First-principles data

Formula  Symmetry  System  Theory  Remark  Result
Sr2Ba2O3  Cmm2  -  r2SCAN meta-GGA  -  energy of formation -2.29 eV per atom
Ca2SrAs2  P-3m1  at the lattice parameters of SrCa2P2  DFT-LDA  -  calculated band gap 1.37 eV
Ba3Bi4O9  R32  -  GAM  -  mean electron mass 1.86 electron masses
AuCaAs  P6_3mc  -  r2SCAN meta-GGA  doubtful  lowest optical phonon at the zone centre (negative if imaginary) 22.29 cm⁻¹
GeSn9  R3m  biaxial ε_∥ = -1.5%, (0001) plane  DFT (PBEsol)  without LO-TO splitting  top optical phonon 212 cm⁻¹
Ru2Ag  R32  -  PET-OMat-S (machine-learned potential)  -  volume 15.1 Å³ per atom
AlInCaSe4  I-4  -  DFT (PBEsol)  -  elastic constant C33 17.61 GPa; elastic constant C44 11.40 GPa; Poisson's ratio (Hill average) 0.312; longitudinal speed of sound in a polycrystal 2.867 km/s; transverse speed of sound in a polycrystal 1.498 km/s; elastic Debye temperature 165.3 K
Ga6InP5As2  R3m  -  HSE06 hybrid DFT  without LO-TO splitting  top optical phonon 387 cm⁻¹
Pb2Pt2Pd  R-3m  -  r2SCAN meta-GGA  -  density of states within about 0.2 eV of the Fermi level 0.526 states/eV per atom
A15 Cr3Si  -  biaxial ε_∥ = -1.2%, (001) plane  PET-OMat-S (machine-learned potential)  -  lowest optical phonon at the zone centre (negative if imaginary) 213.2 cm⁻¹
InAl3Ga2N6  Cm  -1.5% biaxial strain in the (001) plane  DFT (PBEsol)  -  calculated band gap 2.48 eV
Cd2SrK2S4  C2/m  -  HSE06 hybrid DFT  -  energy of formation -1.28 eV per atom